DFT results

compound & system & method & interatomic distance of the newly created W-C bond in the reaction product [angstrom] \\
\hline
hydroxylated (101) surface of α-cristobalite SiO2, 4.9 OH nm⁻², all single silanols & reaction O-WCl4* + ZnEt2 → O-WEtCl3* + ZnEtCl (ligand swap with a co-reactant; following O-H* + WCl5 → O-WCl4* + HCl; the grafted W is bonded to one O and one OH of the surface), slab model with a 1.63 nm² lateral cell & r2SCAN+rVV10 & 2.11 \\